r²SCAN gives Ru Σ7 (0001) twist GB (hcp) with Mn (one solute per 1.33 nm² of boundary area) (remark: not checked against measurements) a segregation energy to the free surface, referenced to a substitutional solute in bulk Ru, most favourable site on either fracture surface (negative favours segregation) of -0.70 eV. r²SCAN predicts that cobalt at the coincidence-lattice interface of ruthenium (0001) with the nitrogen-terminated (111) face of TiN (1 solute per 1.01 nm², 16:13 surface unit cell match, twist angle 13.9°, TiN strain 0.3% and 0.3%) (remark: not checked against measurements; an idealized interface, with no sites tried inside the TiN) has a ΔE_seg^s, bulk Ru substitutional site → TiN fracture surface (negative if segregation is favored) of -1.17 eV.